| compound | space group | case | functional | remark | result |
|---|---|---|---|---|---|
| (11-20) facet of α-AlF3 | - | reaction Al(CH3)2* + F* + CH4(g) → Al(CH3)3* + HF(g) at a top Al atom (originally bonded to 5 F), 1.39 nm² surface cell | r²SCAN+rVV10 | not checked against measurements; a state may be metastable; includes a rearrangement of the surface | reaction energy for uptake of the ligand 2.67 eV |
| moly disilicide (MoSi2) | I4/mmm, no. 139 | freestanding 0.39 nm (001) film, 3 atomic layers, Si termination top and bottom, bulk-truncated d12(Si–Mo) = 1.29 Å, 300 K, I ∥ [010], site-projected within atomic spheres | DFT (r2SCAN) | the relaxation wasn't fully converged; magnetic here, unlike the bulk, perhaps spuriously; functionals differ widely on its moments | proportion of the total ballistic conductance G_bal in atomic plane 1 from the top (a plane of silicon) 14.0 %; proportion of the total ballistic conductance G_bal in atomic plane 2 from the top (a plane of molybdenum) 72.1 % |
| Si2N2O | Cmc21 | F on O's site next to a vacancy of Si, charge -1, spin 1, about C1 symmetry, nucleus: O with 2 Si at 1.62 to 1.63 Å, 5.27 Å from the atom with the most spin | PBEsol on HSE06 geometries | - | ¹⁷O isotropic hyperfine coupling constant -1.23 MHz; ¹⁷O anisotropic HFCC A_aniso (A∥ = A_iso + 2A_aniso) -1.13 MHz; eQV_zz/h at the ¹⁷O nucleus -5.00 MHz; spin density integrated over the atom's Voronoi cell 0.012 electrons |
| niobium- and nitrogen-doped tetragonal ZrO2 (space group P42/nmc) with Nb on 3.12% of the cation sites and N on 1.56% of the anion sites | - | stress-free, Zr31NbO63N SQS supercell, one configuration | r²SCAN+rVV10 | - | theoretical density 6.095 g/cm^3; effective IR-active phonon frequency 211 1/cm |
| In-Ga-Zn oxide (amorphous, 10:1:1 metal atomic ratio) | - | O atom (bonded to 3 In; 4.00 Å from the defect) at an O vacancy (charge 0; the missing O was bonded to 2 In and 1 Ga; nearest metals Ga at 1.8 Å, In at 2.1 Å, In at 2.6 Å, In at 3.1 Å and In at 3.2 Å) | DFT (r2SCAN) | such values missed their lab check; a learned potential made the glass; it may ionize in a larger cell; the sign means little, as η is near 1 | ¹⁷O quadrupolar coupling constant C_Q 2.85 MHz; ηQ 0.90 |
| F-covered monoclinic ZrO2(-111), 18.0 F atoms/nm² | - | reaction Zr* + 4 F* + TMEDA(g) → Zr vacancy + ZrF4(TMEDA)(g) (TMEDA = tetramethylethylenediamine) at a top Zr atom (originally bonded to already come out onto the surface, 6.4 Å from its site, and has 6 F), on a reconstructed surface, cell area 1.33 nm² | ωB97M-V//r²SCAN+rVV10 | not checked against measurements; the surface has many rebuilt forms, and lower ones may exist; the surface is metastable, as it has a lower form | energy of the overall reaction per atom removed 0.46 eV |
| amorphous Si3N4 with 4.3 NH2 and 4.3 NH per 100 Å² of surface | - | reaction NH2* + MeSO3H → O3SMe* + NH3 (MeSO3H = methanesulfonic acid), surface cell area 1.16 nm², p = 10 Pa | transition-state theory on optB88-vdW//r²SCAN+rVV10 | r2SCAN+rVV10 missed its lab check on sticking probabilities; its edge-sharing tetrahedra may be unusually reactive; one patch of a glass that a learned potential made; the slab has a lower form | activation energy for reaction out of the adsorbed state from the Arrhenius equation at 250 °C 0.53 eV; log10 of the rate constant from the adsorbed state in s⁻¹ at 250 °C 7.1; log10 of the reverse rate constant in s⁻¹ at 250 °C 2.8; log10 of the reaction probability per surface collision at 250 °C -0.5 |
| Al2O3 | R-3c | corundum-type structure, in shear on (0001) along [-1100], other stresses relaxed | DFT (r2SCAN) | - | strain normal to the shear plane at 1.4% shear strain 0.0 %; strain normal to the shear plane at 3.5% shear strain 0.1 %; strain normal to the shear plane at 7% shear strain 0.3 %; strain normal to the shear plane at 10.5% shear strain 0.7 %; strain normal to the shear plane at 14% shear strain 1.3 %; strain normal to the shear plane at 17.5% shear strain 2.0 % |
| gaseous SiMe(SH) | - | name: methyl(sulfanyl)silicon | ωB97M-V//ωB97X-D3(BJ) | - | silicon 3p content of the orbital containing the added electron in the relaxed negative ion 85 %; sulfur 3p content of the orbital containing the added electron in the relaxed negative ion 9 %; RMS radius of the excess-electron orbital in the relaxed anion 2.1 angstrom |
| wz-Al0.83Sc0.17N with a cation-site Gd concentration of 12.5% | - | stress-free, Al34Sc8Gd6N48 SQS supercell, one configuration | r²SCAN+rVV10 | not checked against measurements | a-axis length 3.282 angstrom; cell parameter c 5.070 angstrom |
| In-Ga-Zn oxide (amorphous, 5:1:6 metal atomic ratio) | - | 11 O atoms (those within 4 Å of the defect) at an O vacancy (charge +2; the missing O was bonded to 1 In, 1 Ga and 2 Zn; nearest metals In at 2.2 Å, Zn at 2.6 Å, Zn at 2.8 Å, Ga at 2.9 Å and Zn at 3.0 Å) | DFT (r2SCAN) | not checked against measurements; a learned potential made the glass; the structure isn't a minimum in HSE06; without the cell's charged background, about 0.2 eV higher per unit of positive charge | mean initial-state chemical shift in O 1s binding energy with respect to the same sites in the defect-free host 0.11 eV |
| Si in place of Hf paired with a vacancy of O at the 180° domain wall on (010) in polar orthorhombic (Pca21) Hf0.5Zr0.5O2 | - | with the tetragonal pattern kept and the polar layers in register, cations ordered in planes that alternate along c, charge 0, defect at (0, 0, 0) and (0.25, -0.25, 0.25) of the non-polar parent's cell, 3-fold O site, one defect per 53 Å² of wall, wall moving with oxygen staying in its cation tetrahedron | LDA on r²SCAN+rVV10 geometries | not checked against measurements | activation energy for motion of an equal area of pristine domain wall 0.080 eV |
| formation of [MnCl3(H2O)2]⁻ from [MnCl2(H2O)4] and Cl⁻ in aqueous solution with release of 2 H2O | - | - | r²SCAN-D4/SMD//B3LYP-D4 with no outer waters | the same calculation in ωB97M-V/SMD missed its lab check; the method's mean absolute error on like measurements is 8.8 log units | common logarithm of the equilibrium binding constant at 25 °C 7.2 |
| RuAl | Pm-3m | Ge on Al's site | DFT (r2SCAN) | not checked against measurements | formation energy relative to the most stable Ge site in the extreme Ru-rich limit, where a native defect has zero formation energy 0.00 eV; formation energy relative to the most stable Ge site in the extreme Al-rich limit, where a native defect has zero formation energy 0.00 eV; relative formation energy of Ge (most stable site = 0) at chemical potentials midway between the two limits 0.00 eV |
| CH3NH2* dissociation to CH2NH2* + H* at the (111) surface of molybdenum | - | - | harmonic transition-state theory on optB88-vdW//rev-vdW-DF2 | the same calculation in rev-vdW-DF2 missed its lab check on barriers | log10 of the rate constant of the forward reaction in s⁻¹ at 200 °C 5.3; log10 of the rate constant of the forward reaction in s⁻¹ at 300 °C 6.6; log10 of the rate constant of the forward reaction in s⁻¹ at 400 °C 7.4; log₁₀(k_−1/s⁻¹), reverse step, per site with θ = 1 for each reacting adsorbate, T = 300 °C 4.1; log10 of the reactive sticking probability at 300 °C 0.0 |
| bare Ru(0001) | - | reaction [C2H3O2]* + Ru(dmbd)(CO)3 → [C2H3O2]Ru(dmbd)(CO)2* + CO (Ru(dmbd)(CO)3 = tricarbonyl(2,3-dimethylbutadiene)ruthenium) at a full inhibitor layer of acetic acid (bound by AcOH → C2H3O2* + ½ H2; 7.6 per nm²), 1.57 nm² cell, gas at 10 Pa | transition-state theory on r²SCAN+rVV10 | not checked against measurements; an unconfirmed saddle; with estimated vibrations | activation energy for reaction out of the adsorbed state from the Arrhenius equation at 250 °C 2.36 eV; lg(A/s⁻¹) for the forward reaction of the adsorbed reactant, T = 250 °C 11.7; log10 of the rate constant from the adsorbed state in s⁻¹ at 250 °C -11.0; log10 of the reverse rate constant in s⁻¹ at 250 °C 11.0; log10 of the reaction probability per surface collision at 250 °C -26.2 |
| HfO2:Ca (6.25 cat%) in the monoclinic P21/c phase with compensating V_O on 3.12% of sites | - | in-plane cell vectors of the polar phase's (001) plane scaled by -2% biaxial strain, own orientation of lowest energy, one special quasi-random Hf30Ca2O62 cell | r²SCAN+rVV10 | - | mean Born dynamical charge of Ca 2.55 e; mean Born dynamical charge of Hf 5.08 e; mean Born dynamical charge of O -2.54 e |
| In-Ga-Zn oxide (amorphous, 4:2:3 metal atomic ratio) | - | Zn atom (bonded to 4 O; 2.42 Å from the defect) at interstitial H (charge +1; as a hydroxyl; nearest metals Zn at 2.3 Å, Zn at 2.4 Å, In at 2.7 Å, In at 2.8 Å and Ga at 2.9 Å) | LAK on r²SCAN geometries | such values missed their lab check; a learned potential made the glass; the structure isn't a minimum in HSE06; includes a lasting rearrangement of the glass | C_Q(⁶⁷Zn) 13.3 MHz |
| neutral O atom interacting with a neutral Ge atom in vacuum | - | lowest electronic state found, relative to the separated-atom limit | scalar-relativistic r²SCAN | not checked against measurements | interaction energy at a separation of 1 Å 30.78 eV; interaction energy at a separation of 1.1 Å 13.74 eV; interaction energy at a separation of 1.2 Å 3.691 eV; interaction energy at a separation of 1.3 Å -2.003 eV; interaction energy at a separation of 1.4 Å -5.028 eV |
| process WOCl2(g) + e⁻ → WCl2(g) + O⁺(g) + 2e⁻ | - | - | r²SCAN-D4//ωB97X-D3(BJ) | not checked against measurements; a ground state's spin is unsure | thermodynamic energy threshold E_thr at 0 K 21.52 eV |
| non-crystalline In-Ga oxide of metal composition In:Ga = 1:5 | - | Ga atom (neighbours O at 1.85, 1.86, 1.88 and 1.90 Å; nearest metal Ga at 2.77 Å; 3.15 Å from the defect) at an O vacancy (charge +2; the missing O was bonded to 3 Ga; nearest metals Ga at 2.1 Å, Ga at 2.6 Å, Ga at 2.7 Å, Ga at 3.1 Å and Ga at 3.4 Å) | DFT (r2SCAN) | such values missed their lab check; a learned potential made the glass; includes a lasting rearrangement of the glass; the sign means little, as η is near 1 | ⁷¹Ga quadrupole coupling C_Q (eQV_zz/h) 10.5 MHz; ηQ 0.88 |
| a-SiO2 terminated by OH at an areal density of 4.1 nm⁻² | - | band of the O-H stretch of OH bonded to Si (one mode per cell) at the reacting site after the step O-H* + (O)2HfCl2* → (O)3HfCl* + HCl (earlier: HfCl4 binds at O-H and loses Cl as HCl, then the grafted group loses Cl as HCl to another O-H), cell area 1.5 nm² | r²SCAN+rVV10 | one small patch, and a learned potential made the glass; the product may have lower forms | average bond length for the stretching mode 0.959 angstrom; bond-parallel Cartesian force constant k∥ between the two bonded atoms 50.8 eV/Å² |
| non-crystalline Ga2O3 | - | Ga atom (bonded to 6 O; 3.98 Å from the defect) at an O vacancy (charge +2; the missing O was bonded to 3 Ga; nearest metals Ga at 2.4 Å, Ga at 2.5 Å, Ga at 2.6 Å, Ga at 3.5 Å and Ga at 3.5 Å) | HSE06 on r²SCAN geometries | such values missed their lab check; a learned potential made the glass; includes a lasting rearrangement of the glass | ⁷¹Ga quadrupole coupling C_Q (eQV_zz/h) -20.8 MHz |
| polar orthorhombic (Pca21) HfO2 with Si on 6.25% of the cation sites | - | (111) film, -2% biaxial strain, Hf30Si2O64 SQS cell, single domain, axis 1 = long axis, axis 3 ∥ P (fluorite reference) | DFT (r2SCAN) | not checked against measurements | elastic stiffness constant C11 323 GPa; elastic stiffness constant C22 406 GPa; elastic stiffness constant C33 400 GPa; elastic stiffness constant C23 147 GPa; elastic stiffness constant C13 98 GPa; elastic stiffness constant C12 141 GPa |